Calculated properties

Cu1 Nb1 (space group P63/mmc, #194), Sc on the Nb site (Sc_Nb), 1 out of 16 by PBEsol → density of states N(E) averaged over approximately E_F ± 0.4 eV 0.873 states/eV per atom
BiSb3Se3STe2, sheet by PBE (remark: doubtful) → IP 5.74 eV
VMn (space group Pm-3m), (110) surface, 4.0 Å film by LDA (remark: doubtful) → electron work function 4.83 eV
Co, (0001) film, about 12 Å thick, with Pd for the outermost Co by PBEsol → electron work function 5.15 eV
(001)-oriented cubic CuSe2 surface, 9.1 Å thick by PBE (remark: doubtful: it includes the strain energy of another functional's geometry) → surface energy per unit area 0.10 J m-2
Bi1 Sb5 Te9 (space group Cm, #8), two-dimensional crystal, 1-layer-thick film by PBE+D3(BJ) → IP 4.96 eV
(010)-oriented Cd2 Te3 Zn1 surface (space group Imm2, #44), 13.5 Å thick by RPBE → theoretical bandgap 1.35 eV
Co2 Fe3 Ni1 (space group P4/mmm, #123) by WC → density of states N(E) averaged over approximately E_F ± 0.4 eV 1.027 states/eV per atom, spin polarisation in the vicinity of the Fermi level -68.62 %, largest local magnetic moment (spin contribution) 2.731 μB